Calculated properties

compound & symmetry & case & method & remark & result \\
\hline
Al–acac bond breaking (Al(acac)I* → AlI* + acac*) on the Al/Co-terminated CoAl(110) slab & - & acac: acetylacetonate & optB88-vdW//rev-vdW-DF2 & the same calculation in rev-vdW-DF2 missed its lab check; a pose with a barely broken bond is lower; the saddle has no imaginary mode on a rigid slab; DFT didn't follow the whole path & activation barrier from the adsorbed reactant 1.06 eV \\
monoclinic HfO2 & P21/c & Ca on Hf's site, net spin 1 μB at charge -1 and 0 μB at charge -2 & HSE & one charge is never the lowest (negative U) & transition level above valence band (-1/-2) 0.91 eV; transition level below conduction band (-1/-2) 4.81 eV \\
isolated system of two neutral tantalum atoms & - & lowest electronic state found, relative to the separate atoms & scalar-relativistic r2SCAN & not checked against measurements; lacks spin-orbit coupling, which matters here & interaction energy (1.1 Å apart) 151.3 eV; interaction energy (1.2 Å apart) 90.15 eV; interaction energy (1.3 Å apart) 53.07 eV; interaction energy (1.4 Å apart) 30.30 eV; interaction energy (1.5 Å apart) 16.41 eV; interaction energy (1.6 Å apart) 7.794 eV \\
adsorbate-free In2O3(111) in the bixbyite structure & - & surface In atom (bonded to 5 O, and to N of the adsorbate; 0.7 Å below the adsorbate-free surface's top heavy atom; one of 2 alike) beside the adsorbed product of the step SiMe3(NMe2) → SiMe3* + NMe2*, coverage 0.56 per nm² & r2SCAN+rVV10 & the product may have lower forms & shortest bond length In-O 2.15 Å; longest bond length In-O 2.40 Å; bond length In-N (to the adsorbate) 2.36 Å \\
a free-standing (100) film of 7 cation layers cut from antipolar orthorhombic (Pbca) ZrO2 & - & indexed on a 10.1 × 5.3 × 5.1 Å cell, bare & r2SCAN+rVV10 & this method missed its lab check & change from the bulk in the spacing between cation layers 1 and 2 (counted from the face with the higher vacuum level) -3.3 %; change from the bulk in the spacing between cation layers 2 and 3 (counted from the face with the higher vacuum level) 9.8 %; change from the bulk in the spacing between cation layers 3 and 4 (counted from the face with the higher vacuum level) -0.4 %; change from the bulk in the spacing between cation layers 4 and 5 (counted from the face with the higher vacuum level) 0.2 %; change from the bulk in the spacing between cation layers 5 and 6 (counted from the face with the higher vacuum level) 0.2 %; change from the bulk in the spacing between cation layers 6 and 7 (counted from the face with the higher vacuum level) -2.2 % \\
amorphous In-Ga-Zn oxide (In:Ga:Zn = 1:1:2) & - & O atom (bonded to 1 Ga and 2 Zn; 2.97 Å from the defect) at interstitial H (charge -1; as a hydroxyl; nearest metals Ga at 2.3 Å, Zn at 2.4 Å, Zn at 2.5 Å, Ga at 2.6 Å and In at 2.8 Å) & r²SCAN & not checked against measurements; a learned potential made the glass; metals trap two of the electrons, and in HSE06 such forms are almost never as stable as charge +1; includes a lasting rearrangement of the glass; without the cell's charged background, about 0.2 eV higher per unit of positive charge; with the core hole its sign may differ & initial-state O 1s binding-energy shift (relative to its element's mean in the defect-free film) 0.24 eV; initial-state O 1s binding-energy shift (relative to the same atom without the defect) 0.07 eV \\
amorphous In-Zn mixed oxide with a molar In-to-Zn ratio of 5:1 & - & In atom (bonded to 6 O at 2.11 to 2.50 Å), defect-free, quenched sample 2 & r2SCAN with semicore states & such values missed their lab check, which had only other elements; a learned potential made the glass; the sign means little, as η is near 1 & quadrupole coupling C_Q of ¹¹⁵In 298 MHz \\
silicon carbide & No. 186 & one As atom in place of Si at a (4,4) stacking fault (quadruple Shockley type) on the (0001) plane, 4H polytype, Zhdanov numbers counted towards the Si face, charge +1, relative to its cubic site in the bulk on the polar fault's lower-energy side & r2SCAN (VASP) & not checked against measurements; uncertain by about 0.01 eV from the potential step across the fault & site energy (0.9 Å from the fault's middle towards the anion face, in hexagonal stacking) 0.128 eV; site energy (1.6 Å from the fault's middle towards the cation face, in cubic stacking) 0.123 eV; site energy (3.5 Å from the fault's middle towards the anion face, in cubic stacking) 0.088 eV; site energy (4.1 Å from the fault's middle towards the cation face, in cubic stacking) 0.146 eV; site energy (14.2 Å from the fault's middle towards the cation face, in hexagonal stacking) 0.252 eV \\
the reaction Ru(EtCp)2* + H* → Ru(EtCp)* + EtCpH* on Al-terminated RuAl(100) & - & EtCpH: 1-ethylcyclopentadiene & r2SCAN+rVV10//rev-vdW-DF2 & the same calculation in rev-vdW-DF2 missed its lab check; only an estimate, as no saddle converged & activation barrier from the separately adsorbed reactants 2.40 eV \\
wurtzite AlN alloyed with Ca and Hf at 4.17% and 4.17% of the cation sites, respectively & - & stress-free, one quasi-random Al44Ca2Hf2N48 cell, uniform polarization reversal through the layered hexagonal structure & DFT-LDA & not checked against measurements & switching barrier 166.2 meV per formula unit; energy of the reversed state relative to the start, with the dopants left in place 6.5 meV per formula unit; spontaneous polarization (half the charge switched along c) 129.5 μC/cm² \\
the gas-phase oxidative addition Ru(CH2CHCHCH2)(CO)2 + NH3 → RuH(CH2CHCHCH2)(NH2)(CO)2 & - & - & transition-state theory with Eckart tunneling on PBE0-D3(BJ)//ωB97X-D3(BJ) & the same calculation in ωB97M-V missed its lab check on rates; part of the path wasn't followed, so the barrier may be higher; may be far slower at low pressure & log10 of the rate constant in cm³ molecule⁻¹ s⁻¹ (100 °C, high-pressure limit) -27.4; log10 of the rate constant in cm³ molecule⁻¹ s⁻¹ (200 °C, high-pressure limit) -24.5; log10 of the rate constant in cm³ molecule⁻¹ s⁻¹ (300 °C, high-pressure limit) -22.6; log10 of the rate constant in cm³ molecule⁻¹ s⁻¹ (400 °C, high-pressure limit) -21.2 \\
O-site F dopant in low-density a-InGaZnO4 (5.24 g/cc) & - & at an O site originally bonded to Ga at 1.81 Å, Ga at 1.86 Å, Zn at 2.00 Å & DD-PBE0 & a learned potential made the glass; not checked against measurements; one site in one model & transition level below conduction band (+1/-1) -0.09 eV \\